Calculations on the band of the Si-H stretch of SiH bonded to three Si (one mode per cell) at the reacting site after the step SiH2Cl2(g) → SiHCl2* + H* (at the two atoms of one dimer (bare Si and bare Si)) on pristine Si(001)(2×1) (cell area 2.4 nm²) with DFT (PBEsol) (remark: the product may have lower forms) yield a vibrational frequency in the harmonic approximation of 2094 cm-1.
With RPBE at r²SCAN's lattice, we obtain for C on O's site next to interstitial H in alpha-quartz SiO2 (P3221) (charge -1, C1 symmetry, local vibrational mode: the highest of 2, mainly a stretch of C-H) a vibrational frequency in the harmonic approximation of 3156 cm-1.
With HSE06 at r²SCAN's lattice, we obtain for the Si-Si pair (Si_{Hf}–Si_{Hf}) in monoclinic hafnium oxide (P2₁/c) (charge -2, C1 symmetry, local vibrational mode: the highest of 2, mainly a stretch of O-Si) (remark: its lab check passed, but had no case like this) a vibrational frequency in the harmonic approximation of 913 cm-1.
With r2SCAN meta-GGA, we obtain for La on Al's site next to interstitial H in alpha-Al2O3 (R-3c) (charge +1, C1 symmetry, local vibrational mode: the 2nd highest of 2, a bend or wag of H across its bond to O) a vibrational frequency in the harmonic approximation of 1216 cm-1.
With rev-vdW-DF2, we obtain for the band of the antisymmetric N-H stretch of weakly hydrogen-bonded NH2 bonded to Si (3 modes per cell) at the reacting site before the step N-H* + HfCp(NMe2)3 → N-Hf(C5H5)(NMe2)2* + HNMe2 on β-Si₃N₄(0001) functionalized with NH₂ at 6.0/nm² and NH at 6.0/nm² (cell area 1.5 nm²) (remark: such values missed their lab check in r2SCAN+rVV10) an intensity-weighted mean harmonic frequency of 3491 cm-1.